{"compound": "monoclinic In₂B₂PAs₃", "space_group": "Cm, no. 8", "system": "(010) surface plane, 3.7 Å thick", "method": "r2SCAN meta-GGA", "ionization potential [eV]": 5.46}
{"compound": "zircon ScVO₄", "system": "(110) surface plane, 12.0 Å thick", "method": "HISS", "ionization potential [eV]": 9.49}
{"compound": "tetragonal scheelite BiVO₄", "system": "(101) surface plane, 4.7 Å thick", "method": "HSE06 hybrid DFT", "ionization potential [eV]": 7.57}
{"compound": "hexagonal NiO₂", "space_group": "P6₃mc, no. 186", "system": "2D slab, 1 layer thick", "method": "DFT-LDA", "ionization potential [eV]": 8.35}
{"compound": "orthorhombic MgCdZn₃Te₅", "space_group": "Imm2, no. 44", "system": "(100) surface plane, 8.8 Å thick", "method": "MS2", "ionization potential [eV]": 5.44}
{"compound": "ScInS2", "space_group": "R-3m", "system": "(11-20) surface, 7.4 Å film", "method": "LAK", "ionization potential [eV]": 4.91}
{"compound": "Ba2InPbP", "system": "(010) film, about 10 Å thick (on the ordered crystal's own axes), with Ga for the outermost In", "method": "HSE06 hybrid DFT", "ionization potential [eV]": 3.26}
{"compound": "PbSnTe₂", "system": "(112̄0) surface slab, ~9 Å thick ({110} of the parent cubic lattice), outermost Te replaced by S", "method": "N12", "ionization potential [eV]": 4.15}
{"compound": "rhombohedral Zr₃TiS₈", "space_group": "R3̄m, no. 166", "system": "2D slab, 3 monolayers", "method": "MS-PBEl", "ionization potential [eV]": 6.40}
{"compound": "tetragonal CsCl₂", "space_group": "I4/mmm, no. 139", "system": "(100) surface plane, 9.4 Å thick", "method": "r2SCAN meta-GGA", "ionization potential [eV]": 6.17}
{"compound": "BeZn2Se2Te", "space_group": "P3m1", "system": "(11-20) surface, 6.0 Å film", "method": "DFT (PBEsol)", "ionization potential [eV]": 5.62}
{"compound": "Hf2SnS5Se", "space_group": "Cm", "system": "sheet, 2 layers", "method": "r²SCAN+D3(BJ)", "remark": "doubtful", "ionization potential [eV]": 6.56}
{"compound": "trigonal CaIr₂O₆", "space_group": "P3̄1m, no. 162", "system": "(101̄1) surface plane, 6.6 Å thick", "method": "r²SCAN+D3(BJ)-ATM", "remark": "doubtful: the cells may be in different spin or electronic states, so their differences needn't come from the stated change", "ionization potential [eV]": 5.52}
{"compound": "monoclinic Al₂Te₅", "space_group": "C2/m, no. 12", "system": "2D slab, 3 monolayers", "method": "vdW-DF-C09", "ionization potential [eV]": 4.73}
{"compound": "La2SnI2", "space_group": "P-3m1", "system": "sheet, 1 layer", "method": "rVV10", "ionization potential [eV]": 4.56}
{"compound": "orthorhombic CrGaSe₃", "space_group": "Cmc2₁, no. 36", "system": "2D slab, 2 monolayers", "method": "rVV10", "ionization potential [eV]": 5.65}
{"compound": "monoclinic RhGaSe₃", "space_group": "P2₁/m, no. 11", "system": "2D slab, 3 monolayers", "method": "sX-LDA", "ionization potential [eV]": 6.14}
{"compound": "hexagonal SrPdTe", "space_group": "P6̄m2, no. 187", "system": "(112̄0) surface plane, 4.6 Å thick", "method": "r²SCAN+SOC", "ionization potential [eV]": 4.02}
{"compound": "MgTl2Cl4", "space_group": "C2/m", "system": "(100) surface, 11.6 Å film", "method": "DFT (PBEsol)", "ionization potential [eV]": 6.28}
{"compound": "Cd2SeTe", "space_group": "Pmn21", "system": "(100) surface, 8.9 Å film", "method": "TPSS", "ionization potential [eV]": 5.53}
{"compound": "monoclinic Cs₂PbSn₂Te₄", "space_group": "C2/m, no. 12", "system": "(010) surface plane, 8.8 Å thick", "method": "HSE03", "ionization potential [eV]": 4.71}
{"compound": "monoclinic Pb₃SnSe₄", "space_group": "C2/m, no. 12", "system": "(010) surface plane, 4.3 Å thick", "method": "HSE06 hybrid DFT", "ionization potential [eV]": 5.05}
{"compound": "RbTiSe₂", "system": "(001) surface slab, thickness ≈ 8 Å, indices referred to the ordered cell", "method": "BLYP", "ionization potential [eV]": 3.74}
{"compound": "TlF", "system": "(010) surface slab, ~9 Å thick", "method": "DFT (PBEsol)", "ionization potential [eV]": 5.53}